We ran ωB97M-V/SMD//B3LYP-D4 with no outer waters on the reaction [Mn(H2O)6]²⁺ + HPO4²⁻ ⇌ [Mn(HPO4)(H2O)5] + H2O in aqueous solution (ligand, in any protonation state: phosphate) (remark: this method missed its lab check; the method's mean absolute error on like measurements is 8.1 log units) and found that its log10 of the association constant at 25 °C is 11.7 and its standard reaction Gibbs energy at 25 °C is -66.9 kJ mol⁻¹.
When K adatom on free-standing monolayer black phosphorus is calculated with rev-vdW-DF2 (remark: depends on the cell's size; a carrier spreads over the cell; such values missed their lab check), the E(+/0) - E_VBM is 0.35 eV, the E_CBM - E(+/0) is 0.43 eV and the vacuum-referenced (+1/0) charge transition level is -4.80 eV.
When single Ti atom on unsupported 1H-phase MoSe2 monolayer with one substitutional O at an upper-face Se site is calculated with r²SCAN+rVV10 (remark: not checked against measurements; from below, a trap on the path costs more to leave; assumes that the spin changes freely), the activation energy for passing through the sheet from above, starting from the landing site is 1.28 eV and the bottom-to-top penetration barrier (Eb) from the as-landed adsorbed state is 0.40 eV.
We ran r²SCAN+rVV10 on a slab model of the orthorhombic Pca21 Hf0.5Zr0.5O2 (111) surface (free-standing, 3 cation layers) (polar axis [001], Hf planes alternating with Zr planes, O → 2 F substitution at a coverage of 4 per 45 Å² on each surface) (remark: not checked against measurements; it may have no barrier to the lower form; only metastable) and found that its out-of-plane distance between metal-ion layers 1 and 2, numbered from the positively poled face is 3.102 Å and its out-of-plane distance between metal-ion layers 2 and 3, numbered from the positively poled face is 3.130 Å.
We ran r²SCAN on a twinned bicrystal of MnP-type NiSi with boron in the interstices of its (110) twin boundary (solute coverage 1.47 atoms/nm²) (remark: not checked against measurements) and found that its E_seg at the most stable site vs. the same site type in bulk NiSi (negative if bound) is -0.45 eV.
We ran r²SCAN on Ge:Ga (Fd-3m, 3.12 at.% substitutional, N_Ga = 1.4×10²¹ cm⁻³) (periodic array of neutral dopants, at the undoped r2SCAN lattice, conduction band edge taken at L) (remark: the same calculation in HSE06 missed its lab check) and found that its effect of spin-orbit interaction on the optical effective mass m*_opt (pure host, rigid bands, equal hole count) is 9 %.
We ran HSE on Sc_Mo point defect in suspended monolayer 2H-MoS2 (remark: a further charge may be stable) and found that its upper limit of the stable charge-state range is 0.00 e and its lowest stable charge state is -2 e.
When the coincidence interface of RuAl(110) with Ti(0001) (10:18 coincidence cell, rotation angle 5.3°, Ti strained by -2.2% and -4.2%) is calculated with GGA-PBEsol (remark: the same calculation in r2SCAN missed its lab check; an idealized interface; the partner is strained, as a thick film wouldn't be; its electronic or magnetic state is unsure), the Wad is 5.01 J/m2.
When the reaction Ru(acac)3 → Ru(acac)2* + acac* (Ru(acac)3 = tris(acetylacetonato)ruthenium) on non-crystalline TiO2 with 4.1 surface OH groups per square nanometer (supercell area of 1.46 nm²) is calculated with r²SCAN+rVV10 (remark: this method missed its lab check on barriers; a lower, reacted state exists; one patch of a glass that a learned potential made), the reaction barrier from the adsorbed state is 1.45 eV.
We ran transition-state theory on r²SCAN+rVV10 on the reaction Si-O + H2O → Si-OH + H-O of one molecule with one Si-O bond in CaMgSi2O6 glass (one site selected for a low-lying product, d(Si–O) = 1.91 Å, attacked Si with 5 O neighbors, leaving O with 2 Si and 1 Mg, ∠ at O = 93° and 138° from this bond) (remark: not checked against measurements; a learned potential made the glass; other bonds change too; the search is unsure in glasses with a metal; the highest of 2 saddles; includes the molecule's move from another atom, where it may react more easily; no tunnelling or back reaction) and found that its log10 rate coefficient (s⁻¹, molecule already at the bond, 400 °C) is 6.1 and its log10 rate coefficient (s⁻¹, molecule already at the bond, 900 °C) is 9.1.
We ran r²SCAN on an O atom (bonded to 1 In and 3 Zn; 2.72 Å from the defect) at an O vacancy holding one H (charge +1; as H on metal; the missing O was bonded to 2 In and 2 Zn; nearest metals In at 2.1 Å, Zn at 2.2 Å, In at 2.5 Å, Zn at 2.7 Å and Zn at 2.7 Å) in amorphous In-Zn oxide (In:Zn = 1:3) (remark: not checked against measurements; a learned potential made the glass; without the cell's charged background, about 0.2 eV higher per unit of positive charge; with the core hole its sign may differ) and found that its initial-state O 1s core-level shift (CLS) from the mean O binding energy in the defect-free film is 0.30 eV and its O 1s binding energy shift without final-state effects, relative to the same atom in the absence of the defect is 0.13 eV.
We ran GGA-PBEsol on monoclinic Hf0.5Zr0.5O2, space group P21/c, with Gd on 12.5% and Nb on 12.5% of cation sites (zero stress, one Hf12Zr12Gd4Nb4O64 special quasirandom structure (SQS)) (remark: not checked against measurements) and found that its smallest pseudocubic lattice constant is 5.134 Å, its bpc (apc ≤ bpc ≤ cpc) is 5.227 Å and its long-axis lattice parameter of the pseudocubic cell is 5.300 Å.
We ran r²SCAN+rVV10//rev-vdW-DF2 on the reaction Ta(CH3)Br4* + H* → TaBr4* + CH4* on Al-terminated Al3Ta(110) (remark: this method puts whole depositions too far uphill) and found that its ΔE_rxn (species adsorbed separately) is -1.32 eV.
When an ordered monolayer of the thiol C11H22S (R-SH → RS* + ½ H2, R = undec-10-enyl) on adsorbate-free Mo(110) surface is calculated with optB88-vdW on rev-vdW-DF2 geometries (remark: this kind of calculation missed its lab check), the most favourable monolayer density in terms of energy per molecule (of 3.58, 4.09 and 4.77) is 3.58 molecules/nm².
When amorphous In-Zn-O (In:Zn = 5:1) containing one interstitial N2 molecule (at a site beside a void where it rests at charge 0 as an N2 molecule, with N bonded to In at 2.53 Å, and N bonded to In at 2.57 Å, Fermi level at the conduction band minimum, against N2 gas) is calculated with HSE (remark: a learned potential made the glass; not checked against measurements; without dispersion; one site in one model; includes a lasting rearrangement of the glass), the E_f (q = 0) is 1.43 eV.
We ran r²SCAN+rVV10 on a surface Hf atom (bonded to 6 O, and to F of the adsorbate; 1.0 Å below the adsorbate-free surface's top heavy atom; one of 3 alike) beside reacted NF3 (split into NO (with O from the slab, with no bond to the surface) and 3 × F (on Hf)) on bare monoclinic-phase HfO2 (-111) substrate (coverage = 0.76/nm2) (remark: other products may be lower) and found that its shortest Hf–O bond is 2.12 Å, its longest Hf–O bond length is 2.27 Å and its distance from surface Hf to the bonded F atom of the adsorbate is 2.03 Å.